DFT results

[DFT (PBEsol)] rhombohedral Li6WO6 (No. 148): lowest optical phonon at the zone centre (negative if imaginary) = 171.8 cm⁻¹, mean electronic relative permittivity = 3.630, long-wavelength refractive index (mean over directions) = 1.905, birefringence (extraordinary less ordinary index) = -0.018